Relaxed structures from a DFT study of these cases:
- an As dangling bond (backed by one Al, one Ga and one In) with added Br near the interface of Al2O3 on As-terminated In0.5Ga0.5As(001)
- an As dangling bond (backed by one Al, one Ga and one In) near the interface of Al2O3 on As-terminated In0.5Ga0.5As(001)

They can include metastable forms and reference structures, such as a clean host or a free molecule. Learned potentials proposed many of the starting structures, and made any amorphous part.

A periodic cell (Al58As56BrGa24H3In24O81, charge -1, net moment 1 μB), relaxed in r2SCAN:
247
Lattice="11.849 0 0 0 11.7451 0 -0.5169 -0.4714 31.2563" pbc="T T T"
As 3.608 3.676 0.139
As 8.159 7.73 0.239
As 4.56 10.693 0.172
As 7.925 1.964 0.276
As 2.013 1.757 0.37
As 10.643 4.802 0.405
As 0.742 6.386 0.449
As 9.675 9.673 0.606
In 5.888 8.816 1.494
Ga 8.569 -0.026 1.684
In 5.766 2.938 1.661
In 11.787 2.863 1.722
Ga 3.085 0.033 1.767
Ga 2.703 5.458 1.784
Ga 9.056 5.974 1.849
In 11.815 8.575 1.761
As 4.206 7.21 2.968
As 10.161 1.313 3.091
As 7.452 4.442 3.06
As 1.596 10.202 3.055
As 7.377 10.167 3.242
As 4.385 1.417 3.322
As 1.471 4.144 3.433
As 10.257 7.333 3.472
Ga 8.8 2.87 4.534
Ga 2.922 8.682 4.55
In 5.807 5.84 4.574
In -0.055 11.616 4.579
Ga 2.953 2.79 4.799
In -0.061 5.733 4.836
Ga 8.789 8.788 4.766
In 5.872 11.62 4.791
As 7.488 1.422 6.125
As 1.57 7.287 6.14
As 7.388 7.263 6.134
As 4.206 10.133 6.143
As 1.52 1.295 6.152
As 4.298 4.346 6.154
As 10.099 4.262 6.163
As 10.203 10.235 6.166
Ga 8.828 -0.045 7.606
In -0.092 2.799 7.587
In 5.864 2.844 7.625
Ga 2.893 5.788 7.597
Ga 8.746 5.78 7.599
In -0.08 8.708 7.624
In 5.817 8.711 7.645
Ga 2.864 11.594 7.637
As 1.498 4.313 9.034
As 4.238 1.356 9.075
As 10.169 1.372 9.103
As 7.411 4.334 9.119
As 4.223 7.221 9.098
As 10.123 7.243 9.068
As 1.5 10.161 9.13
As 7.442 10.219 9.058
Ga 2.858 2.847 10.513
Ga 8.796 2.851 10.533
In -0.151 5.728 10.517
Ga 8.776 8.744 10.548
In -0.107 -0.106 10.582
In 5.848 -0.093 10.571
In 5.773 5.76 10.604
Ga 2.85 8.653 10.563
As 1.465 1.433 11.996
As 7.434 1.435 12.024
As 10.147 4.25 12.047
As 1.425 7.189 11.996
As 7.381 7.267 12.009
As 4.264 10.102 11.981
As 4.182 4.267 12.072
As 10.141 10.194 12.058
Ga 2.861 -0.122 13.298
Ga 8.717 5.742 13.407
Ga 8.821 0.01 13.489
Ga 2.72 5.698 13.487
In -0.131 8.664 13.506
In -0.114 2.821 13.607
In 5.851 2.861 13.562
In 5.816 8.679 13.59
As 4.19 1.272 14.798
As 1.479 10.275 14.796
As 4.054 7.161 14.915
As 10.022 7.164 14.886
As 7.47 10.303 14.901
As 7.364 4.453 15.052
As 10.164 1.379 15.153
As 1.43 4.278 15.151
Ga 8.83 8.805 16.328
Ga 2.893 8.892 16.266
In 5.671 -0.18 16.376
Ga 2.823 2.546 16.414
Ga 8.731 2.97 16.48
In 11.56 5.801 16.51
In -0.054 -0.216 16.589
In 5.545 5.755 16.556
As 0.801 8 17.499
As 6.624 7.989 17.521
As 4.578 3.58 17.746
H 8.44 0.377 17.763
As 2.138 0.593 17.77
As 7.329 1.412 17.773
As 10.69 9.491 17.931
As 4.709 9.622 17.867
As 9.988 4.535 18.266
H 1.14 7.73 18.952
Al 3.001 3.957 19.43
O 9.587 -0.254 19.738
O 1.39 4.665 19.756
O 6.867 5.891 19.846
Al -0.179 3.743 19.87
Al 6.904 7.837 19.923
O -0.029 1.954 19.955
Al 8.622 5.709 20.008
Al 1.561 1.06 20.061
Al 7.424 1.752 20.209
O 6.924 9.606 20.213
O 4.495 0.346 20.346
O 8.761 7.484 20.414
Al 10.381 1.039 20.501
O 9.102 2.319 20.547
O 2.736 2.481 20.543
Al 8.314 10.667 20.525
O 3.797 5.161 20.576
Al 5.605 10.813 20.632
O 6.046 2.782 20.74
Al 4.444 1.953 20.809
O 7.105 0.164 20.944
Al 5.454 5.741 20.89
Al 2.101 5.838 21.042
O 5.422 7.511 21.083
O 1.135 -0.105 21.283
O 2.599 7.519 21.396
O 11.117 3.859 21.591
O 8.722 4.959 21.644
O 0.347 6.396 21.593
Al 9.834 8.247 21.669
O -0.32 8.912 21.811
O 9.113 9.871 21.884
Al 9.306 3.313 22.033
Al 4.107 8.312 22.007
O 4.701 10.023 22.015
O 10.499 0.704 22.277
O 6.211 5.128 22.423
Al 1.049 7.871 22.366
Al 0.633 10.416 22.372
O 4.337 2.685 22.514
Al 6.126 3.332 22.489
O 1.947 4.799 22.526
Al 0.135 4.998 22.627
O 7.756 2.573 22.673
Al 2.691 3.277 22.89
Al 7.905 5.896 22.97
O 9.294 7.163 23.005
O 1.925 9.404 23.02
Al 9.707 10.847 23.237
Al 11.402 1.807 23.342
O 1.208 2.453 23.328
Al 4.734 10.971 23.576
O 5.827 0.753 23.7
O 10.08 2.958 23.679
O 4.07 7.691 23.708
O 11.386 10.673 23.839
O 8.43 0.051 23.995
Al 7.399 1.487 24.032
O 3.484 0.479 24.144
O 1.141 7.357 24.083
O 7.09 7.099 24.189
O 6.069 3.115 24.34
O 11.35 5.18 24.3
O 6.084 10.038 24.367
Al 4.582 1.905 24.476
O 8.271 4.846 24.458
O 9.02 9.483 24.503
Al 8.803 7.76 24.622
Al 2.552 8.542 24.566
O 3.207 3.289 24.674
Al 5.394 7.159 24.746
Al 9.927 4.224 24.918
O 3.719 9.94 24.86
Al 7.669 10.475 24.948
O -0.03 1.291 24.981
Al 1.464 2.331 25.231
Al 6.645 4.549 25.191
O 5.111 5.46 25.256
Al 0.673 6.145 25.286
Al -0.18 -0.371 25.444
Al 2.977 -0.354 25.723
O 2.314 5.798 25.819
O 7.785 1.597 25.852
Al 3.578 4.642 25.866
O 9.597 7.125 25.986
Al 5.287 9.821 25.994
O 1.294 10.703 26.085
O 0.832 3.592 26.222
O 2.41 1.247 26.269
O 4.886 1.862 26.287
O 5.356 8.064 26.265
O 2.272 8.366 26.346
O 10.24 -0.007 26.479
O 9.783 3.385 26.457
Al 9.414 1.601 26.641
O 7.079 10.215 26.577
O 6.723 4.002 26.841
Al 6.464 2.234 26.864
O 0.227 6.733 26.899
O 4.358 11.016 26.945
Al 10.555 7.666 27.344
O 3.475 3.762 27.435
Al 2.095 6.835 27.405
Al 3.423 1.951 27.543
O 11.283 9.348 27.538
Al 1.336 9.475 27.479
O 3.843 6.301 27.83
Al 1.011 3.598 27.938
Al 5.124 7.497 27.953
Al 10.529 10.908 28.091
Al 7.66 9.927 28.225
Al 9.612 3.654 28.323
O 8.464 8.397 28.3
O 9.157 1.919 28.376
Al 6.655 4.774 28.444
O 6.54 6.529 28.421
O 6.651 1.904 28.545
O 1.783 2.103 28.531
O 1.646 5.221 28.621
O 11.28 4.07 28.673
O 1.751 8.117 28.728
O 4.55 9.015 28.69
O 2.258 10.634 28.736
Al 4.713 11.013 28.748
O 8.908 11.085 28.705
O 8.392 4.866 28.789
O -0.182 0.045 28.933
O 4.234 1.099 28.949
Al 3.572 4.859 28.947
O 10.317 6.718 28.857
O 6.486 11.011 29.017
Al 8.411 6.798 29.073
Al 7.828 0.714 29.247
Al 1.409 0.496 29.283
O 5.286 4.033 29.296
Al -0.093 5.706 29.297
Al 2.962 9.073 29.614
Al 5.377 2.244 29.819
H 9.54 9.432 30.423
Br 3.803 6.505 30.755

A periodic cell (Al58As56BrGa24H3In24O81), relaxed in r2SCAN:
247
Lattice="11.849 0 0 0 11.7451 0 -0.5169 -0.4714 31.2563" pbc="T T T"
As 3.615 3.683 0.148
As 8.162 7.772 0.247
As 4.559 10.7 0.181
As 7.91 1.983 0.27
As 2.03 1.774 0.375
As 10.655 4.826 0.4
As 0.74 6.408 0.412
As 9.67 9.698 0.608
In 5.868 8.822 1.498
Ga 8.521 -0.015 1.708
In 5.74 2.938 1.707
In 11.795 2.886 1.723
Ga 3.081 0.032 1.77
Ga 2.686 5.473 1.778
In 11.799 8.562 1.785
Ga 9.062 5.991 1.851
As 4.192 7.215 2.972
As 10.152 1.323 3.071
As 7.445 4.458 3.06
As 1.578 10.207 3.052
As 7.353 10.168 3.25
As 4.366 1.405 3.343
As 1.471 4.159 3.434
As 10.245 7.333 3.489
Ga 8.782 2.872 4.525
In 5.792 5.846 4.583
Ga 2.897 8.679 4.551
In -0.077 11.617 4.579
Ga 2.943 2.795 4.805
In -0.064 5.735 4.844
Ga 8.78 8.799 4.772
In 5.86 11.62 4.811
As 1.5 1.301 6.143
As 7.482 1.431 6.121
As 10.088 4.256 6.148
As 1.558 7.292 6.146
As 7.375 7.272 6.132
As 4.188 10.124 6.137
As 4.288 4.348 6.156
As 10.192 10.24 6.169
Ga 8.82 -0.039 7.607
In -0.109 2.797 7.593
In 5.854 2.848 7.628
Ga 2.885 5.79 7.599
Ga 8.729 5.776 7.59
In -0.091 8.713 7.631
Ga 2.841 11.591 7.629
In 5.8 8.708 7.653
As 1.484 4.317 9.027
As 7.427 10.225 9.049
As 4.227 1.348 9.059
As 10.157 1.372 9.104
As 7.402 4.336 9.114
As 4.211 7.218 9.1
As 10.112 7.236 9.057
As 1.489 10.164 9.128
Ga 2.844 2.841 10.501
Ga 8.787 2.854 10.534
In -0.161 5.729 10.523
Ga 8.759 8.74 10.538
In -0.116 -0.104 10.584
In 5.834 -0.094 10.574
In 5.766 5.76 10.606
Ga 2.841 8.655 10.565
As 1.458 1.433 11.991
As 7.423 1.437 12.017
As 10.138 4.248 12.044
As 1.417 7.192 11.993
As 7.373 7.268 12.004
As 4.255 10.1 11.981
As 10.13 10.187 12.043
As 4.173 4.259 12.056
Ga 2.854 -0.121 13.297
Ga 8.711 5.742 13.406
Ga 8.807 0.004 13.482
Ga 2.712 5.692 13.479
In -0.143 8.665 13.507
In -0.12 2.822 13.606
In 5.84 2.859 13.562
In 5.81 8.678 13.593
As 4.181 1.272 14.797
As 1.471 10.278 14.791
As 4.051 7.15 14.905
As 10.015 7.162 14.884
As 7.461 10.302 14.899
As 7.357 4.452 15.047
As 10.159 1.373 15.141
As 1.426 4.278 15.146
Ga 8.821 8.802 16.326
Ga 2.886 8.885 16.253
In 5.662 -0.181 16.376
Ga 2.817 2.547 16.415
Ga 8.721 2.961 16.474
In 11.554 5.798 16.508
In -0.058 -0.214 16.592
In 5.537 5.749 16.562
As 0.798 7.996 17.491
As 6.617 7.984 17.515
As 4.573 3.571 17.749
H 8.439 0.367 17.753
As 2.136 0.596 17.773
As 7.327 1.402 17.77
As 10.686 9.489 17.925
As 4.697 9.615 17.853
As 9.986 4.524 18.257
H 1.144 7.731 18.943
Al 3 3.957 19.438
O 9.586 -0.257 19.733
O 1.389 4.662 19.759
O 6.863 5.891 19.843
Al -0.179 3.738 19.87
Al 6.902 7.836 19.921
O -0.025 1.949 19.961
Al 8.619 5.706 20.003
Al 1.564 1.056 20.071
Al 7.429 1.748 20.208
O 6.92 9.607 20.205
O 4.499 0.344 20.335
O 8.761 7.481 20.41
Al 10.382 1.034 20.498
O 9.107 2.317 20.541
Al 8.314 10.663 20.522
O 2.737 2.486 20.576
O 3.798 5.159 20.58
Al 5.608 10.815 20.637
O 6.053 2.784 20.735
Al 4.455 1.949 20.806
O 7.108 0.163 20.948
Al 5.454 5.741 20.892
Al 2.1 5.836 21.049
O 5.423 7.51 21.086
O 1.144 -0.114 21.288
O 2.599 7.515 21.408
O 11.117 3.86 21.59
O 8.721 4.956 21.638
O 0.349 6.392 21.604
Al 9.836 8.243 21.665
O -0.318 8.907 21.821
O 9.114 9.867 21.88
Al 9.31 3.311 22.027
Al 4.108 8.309 22.011
O 4.7 10.022 22.015
O 10.5 0.696 22.273
O 6.214 5.127 22.425
Al 1.047 7.863 22.384
Al 0.639 10.409 22.376
O 4.354 2.669 22.517
Al 6.135 3.331 22.487
O 1.948 4.786 22.526
Al 0.139 4.991 22.632
O 7.76 2.568 22.668
Al 2.691 3.252 22.851
Al 7.909 5.894 22.966
O 9.297 7.158 23.002
O 1.925 9.396 23.034
Al 9.713 10.844 23.231
Al 11.403 1.798 23.339
O 1.211 2.436 23.318
Al 4.74 10.965 23.576
O 5.837 0.742 23.71
O 10.083 2.953 23.675
O 4.074 7.691 23.715
O 11.393 10.678 23.841
O 8.438 0.047 23.995
Al 7.41 1.484 24.028
O 3.489 0.474 24.142
O 1.142 7.348 24.104
O 7.098 7.092 24.198
O 6.079 3.113 24.341
O 11.358 5.172 24.309
O 6.088 10.022 24.362
Al 4.588 1.901 24.464
O 8.279 4.844 24.455
O 9.026 9.479 24.502
Al 8.813 7.756 24.619
Al 2.556 8.536 24.572
O 3.206 3.28 24.658
Al 5.401 7.159 24.75
Al 9.93 4.219 24.911
O 3.724 9.936 24.866
Al 7.672 10.47 24.939
O -0.03 1.301 24.986
Al 1.475 2.334 25.219
Al 6.651 4.553 25.185
O 5.114 5.459 25.256
Al 0.682 6.126 25.307
Al -0.171 -0.365 25.444
Al 2.981 -0.354 25.72
O 7.803 1.603 25.847
Al 3.582 4.627 25.846
O 2.332 5.802 25.835
O 9.619 7.13 25.982
Al 5.293 9.821 25.99
O 1.299 10.706 26.093
O 0.856 3.601 26.219
O 2.414 1.248 26.267
O 4.893 1.858 26.28
O 5.368 8.064 26.274
O 2.275 8.367 26.356
O 10.259 -0.003 26.491
O 9.796 3.389 26.457
Al 9.43 1.604 26.638
O 7.083 10.23 26.573
Al 6.474 2.238 26.844
O 6.73 4.007 26.839
O 0.238 6.707 26.941
O 4.364 11.015 26.945
Al 10.562 7.674 27.343
O 3.503 3.765 27.43
Al 2.125 6.839 27.412
Al 3.437 1.952 27.532
O 11.294 9.348 27.549
Al 1.343 9.477 27.483
Al 1.025 3.598 27.936
O 3.862 6.314 27.855
Al 5.145 7.505 27.962
Al 10.545 10.914 28.099
Al 7.665 9.939 28.217
Al 9.625 3.663 28.315
O 8.453 8.404 28.298
O 9.175 1.924 28.378
Al 6.666 4.767 28.445
O 6.55 6.524 28.444
O 6.668 1.903 28.527
O 1.797 2.107 28.532
O 1.677 5.21 28.628
O 11.293 4.089 28.661
O 1.764 8.117 28.74
O 4.563 9.02 28.705
O 2.266 10.638 28.741
Al 4.728 11.014 28.737
O 8.92 11.087 28.709
O 8.401 4.865 28.798
O 4.243 1.098 28.947
Al 3.591 4.859 28.939
O 10.31 6.734 28.858
O -0.175 0.038 28.969
O 6.497 11.021 29.02
Al 8.412 6.805 29.069
Al 7.849 0.723 29.233
Al -0.071 5.739 29.234
Al 1.421 0.502 29.283
O 5.304 4.015 29.312
Al 2.969 9.087 29.615
Al 5.4 2.223 29.799
H 9.524 9.452 30.423
Br 3.827 6.469 30.783

A periodic cell (Al58As56BrGa24H3In24O81), relaxed in HSE06:
247
Lattice="11.849 0 0 0 11.7451 0 -0.5169 -0.4714 31.2563" pbc="T T T"
Br 5.633 6.301 0.144
As 0.97 0.831 0.24
As 7.953 2.1 0.207
As 4.009 4.491 0.172
As 8.212 7.88 0.253
As 10.679 4.898 0.396
As 0.698 6.549 0.492
As 9.706 9.804 0.647
As 3.433 9.418 0.66
In 11.798 2.825 1.579
Ga 2.654 11.53 1.631
Ga 8.569 0.063 1.738
In 5.745 2.921 1.71
In 5.725 8.866 1.675
Ga 9.031 6.032 1.831
Ga 2.615 5.735 1.926
In 11.745 8.659 1.903
As 4.122 1.322 3.059
As 10.097 1.448 3.126
As 7.394 4.476 3.082
As 4.151 7.244 3.229
As 7.31 10.244 3.236
As 1.406 4.149 3.333
As 1.405 10.19 3.341
As 10.169 7.334 3.516
Ga 8.682 2.888 4.579
In 5.674 -0.057 4.683
Ga 2.852 2.755 4.706
In 5.717 5.755 4.684
Ga 2.772 8.666 4.729
In 11.583 11.664 4.688
In 11.716 5.686 4.806
Ga 8.676 8.779 4.79
As 7.326 1.41 6.098
As 1.418 1.327 6.151
As 4.181 4.245 6.176
As 10.02 4.266 6.177
As 1.427 7.218 6.219
As 7.285 7.257 6.167
As 4.135 10.173 6.169
As 10.046 10.223 6.227
Ga 8.667 -0.049 7.623
In 11.671 2.81 7.616
Ga 2.795 5.731 7.625
Ga 8.667 5.784 7.621
Ga 2.764 11.615 7.646
In 5.762 2.808 7.666
In 5.723 8.724 7.667
In 11.651 8.697 7.657
As 4.148 1.334 9.117
As 10.065 1.363 9.089
As 1.403 4.295 9.087
As 7.322 4.323 9.118
As 4.138 7.202 9.09
As 10.034 7.233 9.111
As 1.405 10.159 9.124
As 7.329 10.212 9.103
Ga 2.774 2.829 10.548
Ga 8.718 2.847 10.538
In 5.75 -0.108 10.621
In 11.649 -0.106 10.571
In 11.62 5.731 10.56
In 5.697 5.76 10.601
Ga 2.767 8.643 10.56
Ga 8.684 8.737 10.579
As 1.378 1.407 12.008
As 7.361 1.428 12.035
As 1.357 7.192 12.019
As 7.294 7.253 12.028
As 4.182 10.072 12.006
As 10.076 4.234 12.063
As 4.123 4.262 12.075
As 10.077 10.186 12.062
Ga 2.788 -0.137 13.314
Ga 8.65 5.733 13.417
Ga 8.755 0.001 13.497
Ga 2.668 5.694 13.497
In -0.192 8.674 13.524
In -0.173 2.813 13.615
In 5.79 2.859 13.571
In 5.742 8.662 13.615
As 4.135 1.265 14.801
As 1.425 10.265 14.829
As 9.968 7.159 14.885
As 7.399 10.291 14.905
As 4.004 7.138 14.951
As 7.31 4.436 15.067
As 10.127 1.359 15.154
As 1.377 4.272 15.151
Ga 8.778 8.8 16.319
Ga 2.844 8.879 16.295
In 5.616 -0.182 16.381
Ga 2.772 2.547 16.413
Ga 8.698 2.948 16.476
In 11.52 5.806 16.494
In -0.087 -0.213 16.615
In 5.508 5.732 16.583
As 0.736 7.999 17.502
As 6.572 7.984 17.509
H 8.426 0.334 17.723
As 2.131 0.588 17.78
As 7.319 1.372 17.763
As 4.572 3.514 17.753
As 10.639 9.49 17.921
As 4.682 9.614 17.874
As 9.994 4.507 18.242
H 1.059 7.708 18.953
Al 3.012 3.94 19.44
O 9.591 -0.239 19.736
O 1.412 4.651 19.748
O 6.88 5.893 19.819
Al -0.162 3.736 19.86
Al 6.916 7.836 19.903
O -0.006 1.95 19.96
Al 8.634 5.706 19.969
Al 1.569 1.044 20.078
Al 7.466 1.735 20.191
O 6.941 9.606 20.189
O 4.51 0.343 20.313
O 8.776 7.478 20.389
Al 10.399 1.043 20.497
O 9.135 2.33 20.516
Al 8.325 10.666 20.512
O 3.825 5.154 20.557
Al 5.617 10.808 20.603
O 2.749 2.49 20.659
O 6.096 2.783 20.704
Al 4.502 1.951 20.762
O 7.115 0.157 20.935
Al 5.478 5.738 20.869
Al 2.136 5.828 21.039
O 5.453 7.503 21.082
O 1.127 -0.136 21.27
O 2.637 7.508 21.398
O 11.148 3.858 21.582
O 8.743 4.949 21.594
O 0.397 6.372 21.592
Al 9.835 8.239 21.652
O -0.311 8.872 21.835
O 9.134 9.868 21.868
Al 9.339 3.316 22.01
Al 4.143 8.306 22.003
O 4.733 10.023 22.003
O 10.499 0.728 22.273
O 6.244 5.115 22.395
Al 1.082 7.84 22.375
Al 0.643 10.385 22.356
O 4.42 2.64 22.494
Al 6.183 3.315 22.455
O 1.995 4.749 22.493
O 7.798 2.537 22.635
Al 0.197 4.972 22.622
Al 2.715 3.18 22.719
Al 7.925 5.88 22.913
O 9.263 7.158 22.974
O 1.928 9.384 23.017
Al 9.734 10.835 23.215
Al 11.417 1.832 23.32
O 1.241 2.412 23.285
Al 4.795 10.96 23.568
O 5.896 0.73 23.743
O 10.109 2.988 23.663
O 4.102 7.703 23.708
O 11.407 10.709 23.811
O 8.468 0.004 24.004
Al 7.475 1.466 24.005
O 3.543 0.492 24.103
O 1.232 7.289 24.073
O 7.084 7.02 24.239
O 6.123 3.137 24.305
O -0.402 5.159 24.305
Al 4.638 1.922 24.422
O 8.322 4.836 24.37
O 6.127 9.986 24.358
Al 2.577 8.551 24.547
O 9.043 9.418 24.512
O 3.221 3.273 24.593
Al 8.803 7.696 24.616
Al 5.384 7.159 24.78
O 3.764 9.947 24.834
Al 9.965 4.277 24.889
Al 7.706 10.429 24.944
O -0.016 1.372 24.986
Al 6.681 4.623 25.089
Al 1.532 2.367 25.188
O 5.103 5.453 25.251
Al 0.81 6.082 25.307
Al -0.122 -0.306 25.387
Al 3.025 -0.322 25.656
O 7.905 1.651 25.791
Al 3.585 4.59 25.782
O 2.465 5.877 25.916
O 9.59 6.954 25.938
O 1.358 10.72 25.937
Al 5.318 9.818 25.977
O 4.942 1.958 26.244
O 0.975 3.652 26.218
O 2.465 1.276 26.257
O 5.325 8.064 26.31
O 2.232 8.414 26.304
O 9.863 3.436 26.437
O 10.337 0.031 26.476
Al 9.527 1.65 26.594
O 7.108 10.223 26.579
Al 6.559 2.324 26.735
O 6.835 4.085 26.735
O 0.301 6.693 26.895
O 4.417 11.077 26.863
Al 10.584 7.532 27.239
O 11.156 9.229 27.256
Al 1.145 9.526 27.337
O 3.473 3.821 27.414
Al 3.501 2.004 27.512
Al 2.148 6.956 27.455
Al 1.118 3.63 27.952
Al 5.204 7.58 28.047
Al 10.635 10.801 27.975
O 3.835 6.479 28.205
Al 7.703 9.982 28.237
Al 9.697 3.69 28.29
Al 6.76 4.828 28.337
O 8.448 8.438 28.335
O 9.381 1.915 28.361
O 6.901 1.968 28.389
O 6.604 6.564 28.421
O 0.467 11.095 28.389
O 1.856 2.095 28.589
Al 4.756 11.178 28.626
O 11.363 4.072 28.669
O 1.688 5.262 28.694
O 1.792 8.416 28.65
O 9.053 11.093 28.692
O 8.464 4.883 28.765
O 10.357 6.723 28.823
O 4.7 9.117 28.784
O 4.453 1.291 28.872
Al 3.619 4.845 28.933
O 6.552 11.125 29.001
O 5.399 4.017 29.118
Al 8.463 6.851 29.108
Al 8.002 0.775 29.182
O 2.98 11.008 29.171
Al 1.565 0.437 29.335
Al -0.08 5.696 29.343
Al 3.063 9.253 29.585
Al 5.672 2.303 29.655
H 9.627 9.586 30.488

A periodic cell (Al58As56BrGa24H3In24O81, charge -2), relaxed in HSE06:
247
Lattice="11.849 0 0 0 11.7451 0 -0.5169 -0.4714 31.2563" pbc="T T T"
As 0.925 0.606 0.278
As 8.011 2.012 0.319
As 8.161 7.758 0.299
As 4.646 10.755 0.261
As 10.702 4.803 0.429
As 0.748 6.417 0.49
As 9.678 9.674 0.666
In 0.044 2.718 1.54
In 5.659 3.015 1.548
In 5.852 8.854 1.575
Ga 2.848 11.679 1.592
Ga 2.811 5.447 1.681
Ga 8.575 0.003 1.757
In 11.791 8.561 1.84
Ga 9.064 5.944 1.865
As 7.426 4.388 3.033
As 4.21 7.2 3.001
As 4.221 1.415 3.128
As 10.177 1.37 3.108
As 1.592 10.105 3.147
As 1.486 4.109 3.29
As 7.375 10.176 3.282
As 10.227 7.298 3.511
Ga 8.755 2.833 4.528
In 5.807 5.8 4.549
In 11.765 11.593 4.547
Ga 2.889 8.604 4.601
In 5.74 11.672 4.648
Ga 2.928 2.783 4.714
In -0.048 5.643 4.739
Ga 8.773 8.78 4.792
As 1.497 1.29 6.11
As 7.396 1.387 6.078
As 10.087 4.239 6.129
As 4.272 4.316 6.122
As 1.522 7.196 6.144
As 7.358 7.238 6.131
As 4.194 10.131 6.112
As 10.196 10.225 6.173
Ga 8.772 -0.064 7.561
In -0.119 2.768 7.55
In 5.826 2.827 7.594
Ga 2.872 5.737 7.584
Ga 8.734 5.757 7.569
In -0.097 8.672 7.596
In 5.788 8.704 7.612
Ga 2.832 11.582 7.593
As 1.465 4.272 9.024
As 7.408 10.197 9.043
As 4.212 1.334 9.055
As 10.13 1.352 9.066
As 7.383 4.311 9.089
As 4.2 7.204 9.07
As 10.107 7.22 9.055
As 1.474 10.14 9.1
In -0.139 -0.124 10.537
In 5.82 -0.11 10.545
Ga 2.828 2.815 10.496
Ga 8.771 2.833 10.504
In -0.169 5.705 10.497
Ga 2.829 8.637 10.535
Ga 8.748 8.72 10.523
In 5.754 5.748 10.566
As 1.426 1.406 11.978
As 7.405 1.419 12.002
As 4.168 4.249 12.041
As 10.127 4.231 12.026
As 1.403 7.17 11.975
As 7.352 7.246 11.993
As 4.244 10.088 11.961
As 10.12 10.177 12.029
Ga 2.84 -0.136 13.279
Ga 8.697 5.719 13.388
Ga 8.792 -0.009 13.467
In 5.83 2.847 13.541
Ga 2.704 5.678 13.463
In -0.157 8.644 13.473
In -0.139 2.808 13.587
In 5.795 8.672 13.565
As 4.175 1.262 14.784
As 1.45 10.254 14.763
As 10.003 7.148 14.864
As 4.04 7.153 14.886
As 7.437 10.291 14.889
As 7.343 4.435 15.041
As 10.138 1.369 15.134
As 1.403 4.265 15.132
Ga 2.875 8.888 16.234
Ga 8.803 8.787 16.301
In 5.652 -0.181 16.372
Ga 2.805 2.537 16.402
In -0.072 -0.227 16.546
Ga 8.705 2.952 16.489
In 5.524 5.756 16.53
In 11.54 5.794 16.491
As 0.769 8 17.465
As 6.595 7.987 17.512
As 2.12 0.553 17.728
As 4.575 3.588 17.712
H 8.428 0.363 17.783
As 7.312 1.394 17.801
As 4.685 9.609 17.832
As 10.67 9.49 17.882
As 9.991 4.529 18.266
H 1.102 7.727 18.918
Al 3.014 3.953 19.424
O 9.606 -0.237 19.764
O 1.405 4.662 19.765
O 6.868 5.913 19.85
O -0.024 1.962 19.943
Al -0.165 3.747 19.887
Al 6.899 7.852 19.924
Al 1.553 1.042 20.023
Al 8.622 5.723 20.01
O 6.932 9.624 20.217
Al 7.428 1.751 20.254
O 4.527 0.325 20.376
O 2.759 2.437 20.437
O 8.767 7.498 20.412
Al 10.394 1.06 20.528
Al 8.335 10.675 20.537
O 9.106 2.335 20.555
O 3.806 5.168 20.56
Al 5.644 10.825 20.717
Al 4.424 1.93 20.838
O 6.027 2.756 20.759
Al 5.454 5.756 20.891
O 7.136 0.163 20.995
Al 2.12 5.837 21.049
O 5.423 7.524 21.091
O 1.111 -0.117 21.252
O 2.615 7.522 21.401
O 11.136 3.859 21.608
O 8.724 4.96 21.635
O 0.372 6.39 21.598
Al 9.83 8.25 21.685
O -0.32 8.897 21.827
O 9.128 9.881 21.897
Al 4.111 8.321 22.039
Al 9.309 3.318 22.052
O 4.73 10.027 22.071
O 10.511 0.763 22.302
O 6.206 5.117 22.408
Al 1.067 7.868 22.376
Al 0.629 10.415 22.366
O 4.303 2.706 22.517
Al 6.113 3.32 22.499
O 1.973 4.809 22.538
Al 0.16 4.999 22.642
O 7.754 2.563 22.674
Al 2.718 3.334 23.025
Al 7.889 5.888 22.958
O 9.267 7.164 22.999
O 1.924 9.412 23.018
Al 9.703 10.845 23.266
Al 11.413 1.859 23.375
O 1.228 2.498 23.396
Al 4.753 10.976 23.642
O 5.838 0.771 23.745
O 10.081 3.001 23.7
O 4.063 7.699 23.725
O 11.387 10.703 23.83
O 8.439 0.049 24.032
Al 7.413 1.497 24.06
O 1.166 7.35 24.08
O 3.513 0.502 24.19
O 7.062 7.081 24.175
O 6.073 3.13 24.337
O 11.389 5.183 24.314
O 8.265 4.846 24.43
O 6.105 10.054 24.418
O 9.013 9.46 24.514
Al 4.603 1.921 24.555
Al 8.764 7.736 24.62
Al 2.534 8.573 24.6
O 3.242 3.325 24.756
Al 5.373 7.155 24.766
Al 9.927 4.281 24.937
O 3.734 9.941 24.889
O -0.03 1.328 25.01
Al 7.688 10.474 24.996
Al 6.647 4.569 25.181
Al 1.47 2.347 25.308
O 5.111 5.461 25.297
Al 0.731 6.14 25.297
Al -0.156 -0.346 25.437
Al 3.012 -0.335 25.753
O 7.807 1.624 25.875
O 2.356 5.841 25.861
Al 3.592 4.672 25.997
O 9.514 6.996 25.96
O 1.336 10.71 25.994
Al 5.316 9.82 26.052
O 2.441 1.267 26.319
O 4.906 1.971 26.348
O 0.876 3.613 26.299
O 5.367 8.056 26.272
O 2.194 8.402 26.36
O 10.256 0.017 26.474
O 9.801 3.42 26.467
Al 9.448 1.634 26.649
O 7.117 10.205 26.619
O 6.782 4.042 26.823
Al 6.503 2.282 26.905
O 0.222 6.704 26.879
O 4.447 11.115 26.897
Al 10.534 7.55 27.259
O 11.127 9.23 27.27
Al 2.088 6.905 27.464
Al 1.162 9.567 27.466
Al 3.413 1.981 27.628
O 3.377 3.79 27.563
O 3.852 6.314 27.887
Al 1.112 3.64 28.019
Al 5.158 7.503 27.978
Al 10.533 10.773 27.982
Al 9.669 3.674 28.346
Al 7.652 9.976 28.291
O 9.283 1.917 28.394
Al 6.732 4.814 28.42
O 6.589 6.554 28.427
O 8.423 8.443 28.39
O 0.323 11.106 28.416
O 1.741 2.038 28.617
O 6.785 2.02 28.584
O 4.672 9.068 28.639
O 11.331 4.072 28.711
O 1.616 5.344 28.675
O 1.758 8.346 28.728
Al 4.675 11.138 28.732
O 8.988 11.097 28.736
O 8.445 4.882 28.806
O 10.314 6.73 28.841
O 2.773 10.875 28.899
O 4.36 1.25 28.964
O 6.509 11.131 29.012
Al 3.606 4.891 29.129
Al 8.42 6.841 29.123
Al 1.471 0.38 29.342
Al 7.887 0.752 29.281
O 5.383 4.118 29.284
Al -0.116 5.714 29.353
Al 3.108 9.153 29.61
Al 5.472 2.364 29.829
H 9.556 9.431 30.49
Br 3.757 6.81 30.726
As 3.089 3.329 31.244
